Computed values

r²SCAN+rVV10 predicts that tetrakis(dimethylamido)hafnium adsorbed on a full inhibitor layer of 1-octanethiol (bound by OctSH → C8H17S* + ½ H2; 6.1 per nm²) on clean (110) facet of W (1.48 nm² supercell) has a shortest distance from the molecule's H to an inhibitor's H of 2.20 Å, a height of the precursor's Hf above the undisturbed layer's top heavy atom of 4.1 Å and a net Bader charge of the adsorbed molecule of 0.01 e.